Simulation summary

Calculations on a cadmium-on-gold substitution (site 3 of 4) in trigonal Au4In3Sb3 [P3m1] (8.33% Cd) with r2SCAN meta-GGA yield a cell parameter a of 4.601 Å, a c of 13.35 Å, a mean distance between the dopant and its 8 nearest neighbours of 2.966 Å and a volumetric strain based on volume per atom of 1.143 %.
With r2SCAN meta-GGA, we obtain for Ni substituting for Pt in SrPt2GaAl [I-4m2] (1 in 10) a cell parameter a of 4.221 Å, a c of 11.05 Å, a mean distance between the dopant and its 5 nearest neighbours of 2.481 Å and a volumetric strain based on volume per atom of -1.182 %.
Calculations on trigonal Pt5S2Se3Te5 [P3m1] with r2SCAN+D3(BJ) yield a cell parameter a of 3.873 Å and a c of 25.15 Å.
Calculations on trigonal HfSnS2Se2 [P3m1] with r2SCAN+D3(BJ) yield a cell parameter a of 3.722 Å and a c of 24.30 Å.
With r2SCAN meta-GGA, we obtain for orthorhombic Au2In [Cmc21] a cell parameter a of 4.418 Å, a lattice parameter b of 9.355 Å and a c of 5.695 Å.
Calculations on an arsenic-on-sulfur substitution (site 2 of 6) in monoclinic Mg3Cd4S6Se [Cm] (1 in 12) with r2SCAN meta-GGA yield a cell parameter a of 13.77 Å, a lattice parameter b of 4.150 Å, a c of 12.28 Å, a mean distance between the dopant and its 4 nearest neighbours of 2.621 Å and a volumetric strain based on volume per atom of 1.313 %.
Calculations on triclinic CaCrP2O7 [P-1] with r2SCAN meta-GGA (remark: not the ground state) yield a cell parameter a of 6.212 Å, a lattice parameter b of 6.461 Å and a c of 7.108 Å.
Experiment gives BaAu5 (P6/mmm) a = 5.69, c = 4.54 Å (CaZn5 type). With r2SCAN meta-GGA, we obtain for hexagonal BaAu5 [P6/mmm] a cell parameter a of 4.676 Å, a c of 7.361 Å, a crystallographic density D_x of 13.37 g/cc, an average nearest-neighbor distance of 2.895 Å and a shortest interatomic distance of 2.700 Å.
With r2SCAN meta-GGA, we obtain for rhombohedral Ti3GaC [R-3m] a cell parameter a of 5.864 Å and a c of 7.180 Å.
Calculations on a beryllium-on-carbon substitution (site 2 of 2) in monoclinic Y2C3N6 [C2/m] (1 in 9) with HSE06 hybrid DFT yield a cell parameter a of 14.26 Å, a lattice parameter b of 3.794 Å, a c of 5.203 Å, a mean distance between the dopant and its 2 nearest neighbours of 1.650 Å and a volumetric strain based on volume per atom of 0.011 %.
Calculations on cubic Ba2WInO6 [Fm-3m] with r2SCAN meta-GGA yield a cell parameter a of 8.262 Å.
Calculations on rhombohedral HfNb3O6 [R-3] with r2SCAN meta-GGA yield a cell parameter a of 8.152 Å and a c of 14.55 Å.